When the reaction Nb-O + NH3 → Nb-NH2 + H-O of one molecule with one Nb-O bond in a-Nb2O5 (at one 1.84 Å bond picked for a low transition state, with the attacked Nb bonded to 5 O, and the leaving O to 2 Nb at an angle of 132° to the bond, with the molecule beside it, before it reacts) is calculated with r2SCAN+rVV10 (remark: a learned potential made the glass; other bonds change too), the distance from the attacked Nb to the leaving O is 3.85 Å, the distance from the attacked Nb to the molecule's N is 2.28 Å, the distance from the molecule's N to the transferred H is 1.02 Å and the distance from the leaving O to the transferred H is 2.16 Å.